At the r²SCAN+U level, Sr16Ni15RuO48 (P1) shows a cell volume per atom of 12 A^3/atom.
According to DFT (r2SCAN), LaPd2GaSi (P4/nmm) has a magnetization M of 0.0 Bohr magnetons per atom.
According to r²SCAN+rVV10, ZnGaGeAs3 (Cm) has a G of 45 GPa and a Young modulus of 111 GPa.
According to r²SCAN+U+rVV10, NiMg3O4 (Pm-3m, cubic) has a compression modulus of 178 GPa.
According to RPBE, the (001) surface of BaMn3O6 (C2) has an adsorption energy of CO calculated with the RPBE functional of -0.69 eV.
At the the study of a defect in DD-RSH-CAM (with r²SCAN+rVV10's lattice and size correction) level, a Na atom occupying a Si lattice site in InSiTe3 (P-31m, trigonal) shows a DD-RSH-CAM donor transition level below the conduction band minimum of 0.45 eV, a defect acceptor level above the VBM (DD-RSH-CAM) of 0.61 eV and a DD-RSH-CAM depth of the defect's deepest level from the nearer band edge of 0.45 eV.
At the DFT (r2SCAN) level, Ta2Ca4O9 (P-3c1, trigonal) shows a D_calc of 5.48 g/cm3, a formation energy with respect to competing phases of 16 meV/atom and a cohesive energy of 6.65 eV per atom.
According to DFT (r2SCAN), the (20-21) surface plane of ZnHf2N (P6_3/mmc, hexagonal) has a surface formation energy of 1.8 J/m2.
At the hybrid DFT (HSE06) level, CdZnC2O6 (R-3, rhombohedral) shows a calculated direct band gap of 6.12 eV and a calculated band gap including spin-orbit coupling of 5.30 eV.
At the r²SCAN+rVV10 level, AlZnSbS (R3m, rhombohedral) shows a formation enthalpy of -0.5 eV per atom.
According to DFT (r2SCAN), the (010) surface of Sc5GeSe5 (C2/m) has a surface formation energy of 0.5 J/m2.
At the r²SCAN+rVV10 level, AlCd2BiO6 (R3, rhombohedral) shows a calculated Eg of 1.3 eV.